DFT results

PBEsol predicts that InAl₄NSb₄ (I4̄, No. 82) (at 1 GPa) has an electron band mass of 0.08 mₑ.
PBEsol gives Tl₂PbZn₂S₄ (thallium lead zinc sulfide) (C2/m, No. 12) (lattice parameters set to Cs₂PbZn₂S₄ values) an electron band mass of 0.27 mₑ.
r2SCAN predicts that Pb₃SnTe₄ (lead tin telluride) (C2/m, No. 12) (-0.5% isotropic strain within the (001) plane) (remark: doubtful) has an electron band mass of 0.15 mₑ.
PBEsol gives Rb₃RhClF₅ (Cm, No. 8) (remark: doubtful) an electron band mass of 4.36 mₑ.
PBEsol+D3(BJ) predicts that C8H8N2O2 (C2/c) (at 3 GPa) has an electron band mass of 1.61 mₑ.
PBEsol predicts that CdS (cadmium sulfide) (P6₃mc, No. 186) has an electron band mass of 0.11 mₑ. In experiments on CdS (phase not stated), the electron mass is 0.2 m_e (isotropic).
r2SCAN gives ordered MgSb₀.₅As₁.₅ (Cmc2₁, No. 36) (at 0.5 GPa) an electron band mass of 0.38 mₑ.
HSE06+D3 gives N (P63/mmc) (at 1 GPa) an electron band mass of 1.40 mₑ.